First-principles data

laurionite (PbOHCl) by r2SCAN → pressure coefficient of the band gap dE_g/dP -14.4 meV/GPa, theoretical ∂E_g/∂(ln V) 0.48 eV, theoretical direct-gap volume deformation potential a_V -0.15 eV, incompressibility K 33.2 GPa
Cu2MgSiTeSe3 (Cm) by r2SCAN → pressure coefficient of the band gap dE_g/dP 64.9 meV/GPa, theoretical ∂E_g/∂(ln V) -4.01 eV, theoretical direct-gap volume deformation potential a_V -4.01 eV, incompressibility K 61.8 GPa
β-Li3PO4 (Pmn21) by r2SCAN → pressure coefficient of the band gap dE_g/dP 84.5 meV/GPa, theoretical ∂E_g/∂(ln V) -6.53 eV, theoretical direct-gap volume deformation potential a_V -6.66 eV, incompressibility K 77.3 GPa
Fe₈O₉ (P1̄) by r²SCAN+U → pressure coefficient of the band gap dE_g/dP -20.5 meV/GPa, theoretical ∂E_g/∂(ln V) 3.20 eV, theoretical direct-gap volume deformation potential a_V 3.21 eV, volume scaling exponent of the magnetic moment 0.11, incompressibility K 156 GPa
Ga₂Mn₂Se₅ (P3̄m1) by r²SCAN+rVV10 → pressure coefficient of the band gap dE_g/dP 45.3 meV/GPa, theoretical ∂E_g/∂(ln V) -1.77 eV, theoretical direct-gap volume deformation potential a_V -2.02 eV, volume scaling exponent of the magnetic moment 0.11, incompressibility K 39.0 GPa
VGd₃O₇ (C222₁) by r2SCAN → pressure coefficient of the band gap dE_g/dP -0.3 meV/GPa, theoretical ∂E_g/∂(ln V) 0.04 eV, theoretical direct-gap volume deformation potential a_V -0.81 eV, volume scaling exponent of the magnetic moment 0.03, incompressibility K 144 GPa
AlMgF₅ (C2/c) by r2SCAN → pressure coefficient of the band gap dE_g/dP 71.3 meV/GPa, theoretical ∂E_g/∂(ln V) -6.67 eV, theoretical direct-gap volume deformation potential a_V -6.67 eV, incompressibility K 93.5 GPa
CeKP₄O₁₂ (P2₁) by r²SCAN+U → pressure coefficient of the band gap dE_g/dP 0.3 meV/GPa, theoretical ∂E_g/∂(ln V) -0.02 eV, theoretical direct-gap volume deformation potential a_V -0.01 eV, volume scaling exponent of the magnetic moment -0.01, incompressibility K 44.6 GPa
Ti₆Bi₇SrO₂₄ (P1) by r2SCAN → pressure coefficient of the band gap dE_g/dP -24.2 meV/GPa, theoretical ∂E_g/∂(ln V) 2.08 eV, theoretical direct-gap volume deformation potential a_V 0.27 eV, incompressibility K 86.0 GPa
SnCuLaS₃ (P2₁/m) by r2SCAN → pressure coefficient of the band gap dE_g/dP -31.2 meV/GPa, theoretical ∂E_g/∂(ln V) 1.49 eV, theoretical direct-gap volume deformation potential a_V 1.51 eV, incompressibility K 47.6 GPa
Cr2VMoO6 (R3) by r²SCAN+U → pressure coefficient of the band gap dE_g/dP -6.1 meV/GPa, theoretical ∂E_g/∂(ln V) 1.36 eV, theoretical direct-gap volume deformation potential a_V 1.32 eV, volume scaling exponent of the magnetic moment 0.34, incompressibility K 221 GPa
La2ZnTi2O8 (P-4m2) by r2SCAN → pressure coefficient of the band gap dE_g/dP 22.4 meV/GPa, theoretical ∂E_g/∂(ln V) -3.29 eV, theoretical direct-gap volume deformation potential a_V -2.66 eV, incompressibility K 147 GPa